{"formula": "ordered Ba0.5Sr0.5TiO3", "sg": "No. 44", "case": "biaxially strained by -1.5% in the (001) plane", "xc": "PBEsol", "longest Ba–neighbour distance in the first coordination sphere [Å]": 2.888, "relative change in the (001) interplanar spacing [%]": 0.954}
{"formula": "Ba3HfTi2O9", "sg": "No. 25", "case": "biaxially strained by -1.2% in the (100) plane", "xc": "PBE", "longest Ba–neighbour distance in the first coordination sphere [Å]": 3.016, "relative change in the (100) interplanar spacing [%]": 0.739}
{"formula": "Ba2TiPbO6", "sg": "No. 38", "case": "biaxially strained by +3% in the (001) plane", "xc": "r2SCAN", "longest Ba–neighbour distance in the first coordination sphere [Å]": 3.084, "relative change in the (001) interplanar spacing [%]": -1.914}
{"formula": "BaS2", "sg": "No. 15", "case": "biaxially strained by +1% in the (001) plane", "xc": "PBEsol", "longest Ba–neighbour distance in the first coordination sphere [Å]": 3.220, "relative change in the (001) interplanar spacing [%]": -1.011}